Simulation summary

V_O + 2H near the interface of a-Al2O3 on bixbyite In2O3(001), located in bixbyite-type In2O3 at a distance of 2.4 Å from interface 1; r²SCAN (remark: one site in one model; shallow levels aren't counted; the passivant doesn't stay bonded at the defect; a nearby site is lower; a lower state of another sort isn't counted; its depth differs with its charge); stable defect charge at E_F = 0, with E_F measured from the VBM of bixbyite In2O3 4 e; q_stable (E_F = E_CBM of bixbyite In2O3) 2 e